Formula	Space group	Case	Theory	Result
Ti5CoAs2	I4/mcm	-	r²SCAN + spin-orbit coupling	orbital moment per Co atom (M ∥ c) 0.031 μ_B
21R-SiC	-	positive charge carriers (holes)	HSE06 + spin-orbit coupling	(S²σ/τ)_max at T = 900 K 58 ×10¹⁰ W/(m K² s)